FeCoP2 (Pmc21, orthorhombic) by r²SCAN => logarithmic volume derivative of the magnetic moment 5.91, bulk modulus −V(∂P/∂V) 206 GPa
Ba2LaF8 (Immm, orthorhombic) by r²SCAN => logarithmic volume derivative of the magnetic moment 0.01, bulk modulus −V(∂P/∂V) 71.7 GPa
EuCuOSe (P4/nmm, tetragonal) by r²SCAN => logarithmic volume derivative of the magnetic moment 0.02, bulk modulus −V(∂P/∂V) 57.0 GPa
NiMnSbO6 (P-31c, trigonal) by r2SCAN+U => logarithmic volume derivative of the magnetic moment 0.38, bulk modulus −V(∂P/∂V) 152 GPa
La2Co4Ge3P (P4mm, tetragonal) by r²SCAN => logarithmic volume derivative of the magnetic moment 1.22, bulk modulus −V(∂P/∂V) 108 GPa
Mg2MnIr5B2 (P4/mbm, tetragonal) by r²SCAN => logarithmic volume derivative of the magnetic moment 1.14, bulk modulus −V(∂P/∂V) 221 GPa
CoPd2 (C2/m, monoclinic) by r²SCAN => logarithmic volume derivative of the magnetic moment 0.04, bulk modulus −V(∂P/∂V) 176 GPa
LaFeZnAl2 (P4/mmm, tetragonal) by r²SCAN => logarithmic volume derivative of the magnetic moment 1.93, bulk modulus −V(∂P/∂V) 73.7 GPa
V2Pd2C (R-3m, rhombohedral) by r²SCAN => logarithmic volume derivative of the magnetic moment 16.4, bulk modulus −V(∂P/∂V) 202 GPa
FeAl12 (Im-3) by r²SCAN => logarithmic volume derivative of the magnetic moment 4.60, bulk modulus −V(∂P/∂V) 88.9 GPa
SrY3Fe4O12 (Pm, monoclinic) by r2SCAN+U => logarithmic volume derivative of the magnetic moment 0.14, bulk modulus −V(∂P/∂V) 182 GPa
FeZn7 (Fm-3m, cubic) by r²SCAN => logarithmic volume derivative of the magnetic moment 0.87, bulk modulus −V(∂P/∂V) 101 GPa
CoTi3V2(PO4)6 (P1, triclinic) by r2SCAN+U => logarithmic volume derivative of the magnetic moment 0.00, bulk modulus −V(∂P/∂V) 134 GPa
Cu2PtO4 (C2/m, monoclinic) by r²SCAN => logarithmic volume derivative of the magnetic moment 0.06, bulk modulus −V(∂P/∂V) 101 GPa
BiCr2TiO8 (Cmmm, orthorhombic) by r2SCAN+U => logarithmic volume derivative of the magnetic moment 0.58, bulk modulus −V(∂P/∂V) 205 GPa
MgFe2Pd8 (C2/m, monoclinic) by r²SCAN => logarithmic volume derivative of the magnetic moment 0.16, bulk modulus −V(∂P/∂V) 161 GPa